Crystal  Symmetry  Case  Functional  Result  observed
Sc₂GeSiO₇  Cm  N atom occupying an O lattice site (site 3 of 5), N doping level: 7.14%  r2SCAN meta-GGA  lattice parameter along the a axis 6.587 Å; unit-cell edge length b 8.651 Å; c lattice constant 4.844 Å; mean dopant–neighbour distance over the 2 closest atoms 1.726 Å; volume change per atom 1.159 %  -
A15 V₃Co  -  Ga atom occupying a Co lattice site, Ga doping level: 12.5%  DFT (PBEsol)  lattice parameter along the a axis 4.620 Å; mean dopant–neighbour distance over the 12 closest atoms 2.621 Å; volume change per atom 1.109 %  -
wurtzite CdTe  P63mc  As substituting for Te, 1 in 18  DFT (PBE)  lattice parameter along the a axis 4.651 Å; c lattice constant 7.639 Å; mean dopant–neighbour distance over the 4 closest atoms 2.625 Å; volume change per atom -1.339 %  -
Sr3SeTe2  P-6m2  -  r2SCAN meta-GGA  lattice parameter along the a axis 4.558 Å; c lattice constant 11.90 Å  -
Ru₂Rh₃Co₃  P3m1  -  DFT (PBEsol)  lattice parameter along the a axis 2.635 Å; c lattice constant 16.65 Å  -
manganese selenide  C2/m  biaxially strained by +2% in the (11-20) plane  DFT (PBEsol)  lattice parameter along the a axis 6.596 Å; unit-cell edge length b 3.694 Å; c lattice constant 3.813 Å  -
ordered Ba₀.₅Sr₀.₅ZnOS  Amm2  -  DFT (PBEsol)  lattice parameter along the a axis 5.952 Å; unit-cell edge length b 3.852 Å; c lattice constant 12.56 Å; D_calc 5.211 g/cc; average nearest-neighbor distance ⟨d_NN⟩ 2.246 Å; shortest interatomic distance d_min 1.967 Å  -
palladium diantimonide  Pa-3  -  DFT (PBEsol)  lattice parameter along the a axis 6.470 Å; D_calc 8.584 g/cc; average nearest-neighbor distance ⟨d_NN⟩ 2.678 Å; shortest interatomic distance d_min 2.678 Å  a = 6.459 Å (pyrite), density = 8.625 g/cm³ (pyrite, 298 K)